Computed values

PBEsol ΔSCF on r2SCAN+rVV10 geometries run on p(2×2)-O/Ir(111) (0.25 ML, fcc hollow), I atom (bonded to Si, and to Ir of the surface) of intact adsorbed SiH2I2, at a coverage of 0.98/nm² (remark: not checked against measurements; at best metastable, as a reacted form is lower) finished: core-level I 3d5/2 binding-energy shift (relative to I bonded to Si in gaseous SiH2I2, after adding the adsorbate-free surface's work function) = -1.43 eV
HSE06 ΔSCF on r2SCAN+rVV10 geometries run on Si(100)-(2×1), with one H on each dimer atom, I atom (in H2ISi; bonded to Si) of the adsorbed product of the step Si-H* + SiH2I2 → Si-SiH2I* + HI, coverage 0.85 per nm² (remark: not checked against measurements; the product may have lower forms) finished: core-level I 3d5/2 binding-energy shift (relative to I bonded to Si in gaseous SiH2I2) = -1.87 eV
RPBE ΔSCF on r2SCAN+rVV10 geometries run on clean (110) surface of RuAl, I atom (bonded to Hf, and to 2 Ru of the surface; one of 2 alike) of intact adsorbed HfI4, at a coverage of 1.00/nm² (remark: not checked against measurements; partly dissociated, with a bond stretched by over 18%) finished: core-level I 3d5/2 binding-energy shift (relative to I bonded to Hf in gaseous HfI4, after adding the adsorbate-free surface's work function) = -1.72 eV
r2SCAN ΔSCF on r2SCAN+rVV10 geometries run on bare alpha-Al₂O₃ (0001), I atom (in I3Si; bonded to Si, and to Al of the surface; one of 2 alike) of reacted SiI4 (split into I3Si (on Al and O) and I (on Al)), at a coverage of 0.73/nm² (remark: not checked against measurements; other products may be lower) finished: core-level I 3d5/2 binding-energy shift (relative to I bonded to Si in gaseous SiI4) = -0.53 eV, initial-state part of the I 3d5/2 shift (relative to I bonded to Si in gaseous SiI4) = 0.35 eV, final-state (screening) part of the I 3d5/2 shift (relative to I bonded to Si in gaseous SiI4) = -0.88 eV
PBEsol ΔSCF on r2SCAN+rVV10 geometries run on hydroxylated monoclinic HfO2(-111), with 2.3 terminal OH and 2.3 bridging OH per nm², I atom (in HfI3; bonded to Hf, and to Hf of the surface; one of 2 alike) of reacted HfI4 (split into HfI3 (on Hf and O) and I (on Hf)), coverage 0.76 per nm² (remark: not checked against measurements; other products may be lower) finished: core-level I 3d5/2 binding-energy shift (relative to I bonded to Hf in gaseous HfI4) = -1.83 eV